MnAg<sub>2</sub>Zn<sub>4</sub> (space group No. 65) | r²SCAN+SOC | magnetocrystalline anisotropy constant 0.0086 MJ/m³ | MAE 0.0057 meV per magnetic atom | anisotropy field 0.052 T | magnetic hardness parameter κ 0.25 | theoretical limit of the magnetic energy product (BH)_max 15 kJ/m³